{"compound": "TiGe₂", "space_group": "P6₂22", "method": "r2SCAN meta-GGA", "root-mean-square displacement of Ti along one axis at 0 K [Å]": 0.041, "root-mean-square displacement of Ge along one axis at 0 K [Å]": 0.041}
{"compound": "LaAg₃S₃", "space_group": "R-3", "method": "r2SCAN meta-GGA", "root-mean-square displacement of Ag along one axis at 0 K [Å]": 0.053, "root-mean-square displacement of La along one axis at 0 K [Å]": 0.037, "root-mean-square displacement of S along one axis at 0 K [Å]": 0.054}
{"compound": "Cu2ZnO4", "space_group": "I41/amd", "method": "r2SCAN meta-GGA", "root-mean-square displacement of Cu along one axis at 0 K [Å]": 0.038, "root-mean-square displacement of Zn along one axis at 0 K [Å]": 0.043, "root-mean-square displacement of O along one axis at 0 K [Å]": 0.055}
{"compound": "Zn2GaCr3Te8", "space_group": "R-3m", "method": "r²SCAN+rVV10", "root-mean-square displacement of Zn along one axis at 0 K [Å]": 0.048, "root-mean-square displacement of Ga along one axis at 0 K [Å]": 0.050, "root-mean-square displacement of Cr along one axis at 0 K [Å]": 0.043, "root-mean-square displacement of Te along one axis at 0 K [Å]": 0.037}
{"compound": "K3Eu(PO4)2", "space_group": "P21/m", "method": "r2SCAN meta-GGA", "root-mean-square displacement of K along one axis at 0 K [Å]": 0.059, "root-mean-square displacement of Eu along one axis at 0 K [Å]": 0.034, "root-mean-square displacement of P along one axis at 0 K [Å]": 0.042, "root-mean-square displacement of O along one axis at 0 K [Å]": 0.064}
{"compound": "ordered HfSe₁.₅S₀.₅", "space_group": "P-3m1", "method": "r²SCAN+rVV10", "root-mean-square displacement of Hf along one axis at 0 K [Å]": 0.035, "root-mean-square displacement of Se along one axis at 0 K [Å]": 0.040, "root-mean-square displacement of S along one axis at 0 K [Å]": 0.049}
{"compound": "SrHCl", "space_group": "P4/nmm", "method": "r2SCAN meta-GGA", "root-mean-square displacement of Sr along one axis at 0 K [Å]": 0.043, "root-mean-square displacement of H along one axis at 0 K [Å]": 0.140, "root-mean-square displacement of Cl along one axis at 0 K [Å]": 0.059}
{"compound": "Na₂CrH₂F₈", "space_group": "C2/m", "method": "r²SCAN+U", "root-mean-square displacement of Na along one axis at 0 K [Å]": 0.069, "root-mean-square displacement of Cr along one axis at 0 K [Å]": 0.042, "root-mean-square displacement of H along one axis at 0 K [Å]": 0.136, "root-mean-square displacement of F along one axis at 0 K [Å]": 0.069}
{"compound": "Cs₂Y₂PaSe₆", "space_group": "C2/m", "method": "r²SCAN+rVV10", "root-mean-square displacement of Cs along one axis at 0 K [Å]": 0.050, "root-mean-square displacement of Y along one axis at 0 K [Å]": 0.041, "root-mean-square displacement of Pa along one axis at 0 K [Å]": 0.032, "root-mean-square displacement of Se along one axis at 0 K [Å]": 0.044}
{"compound": "Mn₃Fe₂Si₃", "space_group": "P6₃/mcm", "method": "r2SCAN meta-GGA", "root-mean-square displacement of Mn along one axis at 0 K [Å]": 0.042, "root-mean-square displacement of Fe along one axis at 0 K [Å]": 0.038, "root-mean-square displacement of Si along one axis at 0 K [Å]": 0.046}
{"compound": "La₂Zr₂O₇ pyrochlore", "method": "r2SCAN meta-GGA", "root-mean-square displacement of La along one axis at 0 K [Å]": 0.035, "root-mean-square displacement of Zr along one axis at 0 K [Å]": 0.033, "root-mean-square displacement of O along one axis at 0 K [Å]": 0.058}
{"compound": "CaPt(BO3)2", "space_group": "R-3", "method": "r2SCAN meta-GGA", "root-mean-square displacement of Ca along one axis at 0 K [Å]": 0.047, "root-mean-square displacement of Pt along one axis at 0 K [Å]": 0.025, "root-mean-square displacement of B along one axis at 0 K [Å]": 0.051, "root-mean-square displacement of O along one axis at 0 K [Å]": 0.054}